Calculated properties

Calculations on Pb$_{2}$BiSbS$_{6}$ [C2/m] with DFT (LDA) (remark: doubtful) yield a density of states within about 0.2 eV of the Fermi level of 0.249 states/eV per atom.